First-principles data

r2SCAN predicts that FeCo2Rh (space group C2/m) (remark: doubtful: it includes the strain energy of another functional's geometry) has an energy relative to the I-4m2 structure of 13.20 meV/atom. MS-PBEl predicts that Ir2PtNi (space group Pmm2) (remark: doubtful: it includes the strain energy of another functional's geometry) has an energy relative to the I-4m2 structure of -7.96 meV/atom.